P8Se3S (Cm) by r²SCAN+D3(BJ) → direction-averaged hole mass mh (harmonic mean) 0.480 m_0, maximum phonon frequency at Γ (simulation cell) 470.7 cm-1, mixing energy relative to P2Se and P2S in the P21/m structure 0.007 meV atom⁻¹
MgCd3Te2SSe (Pm) by DFT (LDA) → direction-averaged hole mass mh (harmonic mean) 0.259 m_0, mixing energy relative to MgCd3S3Se and MgCd3Te3Se in the Pm structure -2.253 meV atom⁻¹
Zn2SeTe (I-42d) by mBEEF → direction-averaged hole mass mh (harmonic mean) 0.309 m_0
WMo2STe3Se2 (Cm) by r²SCAN+rVV10+SOC → direction-averaged hole mass mh (harmonic mean) 1.171 m_0
SbAlF6 (R-3) by vdW-DF2 → direction-averaged hole mass mh (harmonic mean) 6.311 m_0, Hill-averaged shear modulus GH 28.53 GPa, E_Hill 71.26 GPa, C11 79.06 GPa, C12 14.77 GPa
CuAg3Si2Se6 (P1) by DFT-r2SCAN → direction-averaged hole mass mh (harmonic mean) 0.817 m_0, maximum phonon frequency at Γ (simulation cell) 452.4 cm-1, mixing energy relative to Cu2SiSe3 and Ag2SiSe3 in the Cmc21 structure 5.989 meV atom⁻¹
AlB4N5 (I-4m2) by GFN1-xTB (tight binding) (remark: doubtful) → direction-averaged hole mass mh (harmonic mean) 1.672 m_0
BaCdAsH (P4/nmm) by TASK → direction-averaged hole mass mh (harmonic mean) 0.396 m_0
Li2CdI4 (P-42m) by DFT-PBEsol → direction-averaged hole mass mh (harmonic mean) 0.739 m_0, Hill-averaged shear modulus GH 5.06 GPa, E_Hill 13.31 GPa, C11 15.59 GPa, C12 8.38 GPa
AsSeF (P2_1/m) by rVV10 → direction-averaged hole mass mh (harmonic mean) 0.428 m_0, Hill-averaged shear modulus GH 11.51 GPa, E_Hill 29.47 GPa, VRH Poisson's ratio 0.280
BeCu2Cl4 (I-42m) by PBEsol+D3(BJ) → direction-averaged hole mass mh (harmonic mean) 2.252 m_0
K2AlH5 (P4/mmm) by WC → direction-averaged hole mass mh (harmonic mean) 0.923 m_0